* a-SiO2 surface at a coverage of 4.1 Si-CH3 nm⁻², etch step (*O)2Si(CH3)2 + HCl(g) → (*O)SiCl(CH3)2 + *OH (HCl breaking the Si-O back bond), Si site with initial bond lengths Si-O 1.64, 1.65 Å and Si-C 1.84, 1.85 Å, breaking the 1.65 Å bond, 1.45 nm² cell: HSE06-D3(BJ)//r2SCAN+rVV10 with a ωB97M-V cluster correction (remark: not checked against measurements; one patch of a glass that a learned potential made; one site of one small amorphous model) reactant adsorption energy (negative if bound) -0.30 eV
* Si(100)-(2×1), with one Cl on each dimer atom, etch step (*Ge)SiCl3 + Cl(g) → *Ge• + SiCl4(g) (Cl• breaking the last Si-Ge back bond, from the Si side; once the site has reacted with 2 Cl2; Ge in place of three of the site's Si neighbours), 1.18 nm² cell: RPBE//r2SCAN+rVV10 (remark: not checked against measurements; includes the strain of a crowded layer; without the halogen atom's spin-orbit coupling) adsorption energy before reaction (negative if bound) -0.16 eV
* (0001) surface of β-Si3N4 covered with NH2 (6.0 nm⁻²) and NH (6.0 nm⁻²), reaction N-H* + SiH2I2 → N-SiHI2* + H2 (first ligand exchange), slab area 1.50 nm² per cell: r2SCAN+rVV10 (remark: not checked against measurements) reactant adsorption energy (negative if bound) -0.68 eV, energy of the separated products relative to the separated reactants -1.05 eV, ΔE (separated reactants → adsorbed products, before desorption) -1.11 eV, ΔE for desorption of the volatile product 0.06 eV
* β-ZrF4(100), ligand transfer F* + AlH(CH3)2 → H* + AlF(CH3)2, which hands H to a top Zr atom (originally bonded to 6 F), 1.54 nm² cell: ωB97M-V//r2SCAN+rVV10 (remark: not checked against measurements) adsorption energy before reaction (negative if bound) -1.75 eV, net reaction energy including product desorption, relative to the separated reactants 0.47 eV, reaction energy before product desorption, relative to the separated reactants -1.57 eV, desorption energy of the gaseous reaction product 2.04 eV
* clean silicon (001) surface with a 2×1 reconstruction, reaction Si2H6(g) → Si2H5* + H* (dissociative adsorption; Si2H5 goes to the P atom and H to the Si atom) at the two atoms of one dimer (bare Si and bare P), periodic surface cell, 2.36 nm²: RPBE//r2SCAN+rVV10 (remark: not checked against measurements) adsorption energy before reaction (negative if bound) 0.12 eV, energy of the product relative to the separated reactants -0.86 eV
* clean GaN(0001)-2×2 with Ga adatoms, reaction NH3(g) → NH2* + H* (dissociative adsorption; NH2 goes to the Ga rest atom and H to the Ga adatom) at an adatom and the nearest rest atom (bare Ga and bare Ga), 1.05 nm² cell: RPBE//r2SCAN+rVV10 (remark: not checked against measurements) adsorption energy before reaction (negative if bound) -1.03 eV, energy of the product relative to the separated reactants -0.56 eV
* clean Si0.75Ge0.25(001)-2×1, strained to the lattice of Si (−1.0%), reaction BH3(g) → BH2* + H* (dissociative adsorption) at the two atoms of one dimer (bare Si and bare Si), 2.36 nm² cell: r2SCAN+rVV10 (remark: not checked against measurements; one random arrangement of the alloy) adsorption energy before reaction (negative if bound) -2.16 eV, energy of the product relative to the separated reactants -2.09 eV
* monoclinic HfO2(-111) after chlorination, carrying 2.3 terminal Cl/nm² and 6.9 bridging Cl/nm², etch step *HfCl3 + HCl(g) → *HfCl3-Cl + H (on 1 O) (HCl splitting its H-Cl bond), 1.31 nm^2 surface supercell: rev-vdW-DF2//r2SCAN+rVV10 (remark: not checked against measurements; includes the strain of a crowded layer) adsorption energy before reaction (negative if bound) -0.26 eV, E(product) − E(separated reactants) 0.95 eV